## titanium niobium carbide TiNbC in P-3m1, periodic 2/2 multilayer
r²SCAN+SOC results
remark: doubtful: it includes the strain energy of another functional's geometry
formation enthalpy: -0.68 eV atom⁻¹

## Pd6SeS in C2/m, periodic 2/2 multilayer
r²SCAN+SOC results
formation enthalpy: -0.23 eV atom⁻¹

## Ir2NiPtCu6 intermetallic in Pm
r²SCAN results
remark: doubtful: it includes the strain energy of another functional's geometry
formation enthalpy: 0.01 eV atom⁻¹

## Ti2WAl2Ga in C2/m
PBEsol results
formation enthalpy: -0.25 eV atom⁻¹